Computed values

- GdRuO4 (P21/c), (001)-oriented surface, film 3.6 angstroms in thickness: DFT-PBEsol (remark: not the ground state) avg. NN distance rNN 1.910 angstrom, z_max − z_min of the slab's atomic positions 3.159 angstrom, shortest interatomic distance d_min 1.795 angstrom
- Au13Cu2 (P-1), (100)-oriented surface, film 9.9 angstroms in thickness: DFT (r2SCAN) avg. NN distance rNN 2.742 angstrom, z_max − z_min of the slab's atomic positions 9.026 angstrom, shortest interatomic distance d_min 2.672 angstrom